| Crystal | Symmetry | Case | Functional | Volume [Å³ per atom] |
|---|---|---|---|---|
| Al2InAs3 | Cmc21 | +0.75% uniaxial strain along [001] | MACE-MPA-0 (machine-learned potential) | 25.4 |
| Ti2CoCuAl4 | R-3m | under biaxial strain of +1% in the (11-20) plane | EAM (force field) | 16.2 |
| Zr3V2Se10 | C2/m | - | r2SCAN+D3(BJ) | 23.5 |
| GaSc2InN4 | P2/m | - | MACE-MPA-0 (machine-learned potential) | 11.4 |
| CaCrRh2 | P4/mmm | at 3 GPa | DFT (PBEsol) | 15.5 |
| Ba3MgFe2O9 | P-3m1 | - | DFT (PBEsol) | 12.2 |
| Ca2TcO4 | I4/mmm | - | DFT (r2SCAN) | 12.6 |
| W3Mo2N5 | Cm | under biaxial strain of +1% in the (001) plane | DFT (r2SCAN) | 10.3 |